DFT results

crystal  space group  system  theory  remark  result
HfNbMoS6  R3  -  HSE06  not the ground state  largest local spin magnetic moment μ_spin 1.935 Bohr magnetons
Na2Ta2Se3S  P3m1, trigonal  under biaxial strain of +2% in the (0001) plane  PBEsol  -  electron band mass 0.52 m_0
TaW7  C2/m  +1.6% uniaxial strain along [100], other dimensions held  HSE06  -  N(E) within ~0.2 eV of E_F 0.274 states/eV per atom; strain energy E_s 5.927 meV atom⁻¹; uniaxial stress σ (positive in tension) 6.932 GPa
Ag2SnSiTe4  P1, triclinic  -  PBEsol  -  relative energy E_rel (reference: Fmm2 ordering) 39.50 meV atom⁻¹
anti-ThCr2Si2-type Gd2BiO2  -  under biaxial strain of -2% in the (001) plane  r2SCAN  -  N(E) within ~0.2 eV of E_F 0.121 states/eV per atom; spin polarisation in the vicinity of the Fermi level -3.38 %; largest local spin magnetic moment μ_spin 6.907 Bohr magnetons; strain energy E_s 9.696 meV atom⁻¹; average in-plane normal stress (+ tensile, − compressive) -3.854 GPa
VCuSn2  P4/mmm, tetragonal  -  r2SCAN  not the ground state; doubtful  atomic volume 18 Å3/atom
Zr2MnHg  P4/mmm, tetragonal  pressurized to 7.5 GPa  AM05  -  N(E) within ~0.2 eV of E_F 0.820 states/eV per atom; mean Fermi velocity ⟨v_F⟩ 3.282 10⁵ m/s
Au2CdSiS4  I-42m  -  PBEsol  -  minimum optical phonon frequency ω_min at the Γ point (imaginary modes negative) -36.47 1/cm
RbAg3F6  Cmmm, orthorhombic  -  SOGGA  -  atomic volume 17 Å3/atom
C4H5N3Se  P-1, triclinic  pressurized to 4.5 GPa  rVV10  -  theoretical band gap 2.6 eV
MnAl2B2  P4/mbm, tetragonal  -  HSE06  -  theoretical band gap 0.0 eV
In3PAs2  I-4m2, tetragonal  -  PET-OMat-S (machine-learned potential)  -  atomic volume 29 Å3/atom
Li2Ge2S3  C2/m, monoclinic  -  HSE06  -  lowest photon energy hν with α ≥ 10 μm⁻¹ 2.464 eV; optical reflectivity at a wavelength of 589 nm 28.62 %; n at 589 nm 3.292; optical extinction coefficient at a wavelength of 589 nm 0.164; n at 193 nm 2.074; optical extinction coefficient at a wavelength of 193 nm 1.718
Al2CuInO5  P3m1, trigonal  -  TASK  -  magnetization M 0.0 Bohr magnetons per atom
Hf2SnSSe5  P3m1, trigonal  (0001) plane strained biaxially by +2%, remaining dimensions unchanged  rev-vdW-DF2  -  hole eff. mass (directional harmonic avg.) 0.664 m_0; strain energy E_s 8.225 meV atom⁻¹; average in-plane normal stress (+ tensile, − compressive) 2.602 GPa
B2Al2NP3  P3m1, trigonal  under uniaxial strain of -1% in the [11-20] direction  AM05  -  N(E) within ~0.2 eV of E_F 0.096 states/eV per atom